Simulation summary

r2SCAN run on melt-quenched TaN interlayer about 20 Å thick between bcc Mo(110) electrodes, lowest-energy structure of 3 small-cell samples, stack written from bottom to top, close-packed directions parallel (remark: a learned potential made the glass) finished: average Bader charge of N atoms in the interlayer = -1.68 e, average Bader charge of Ta atoms in the interlayer = 1.60 e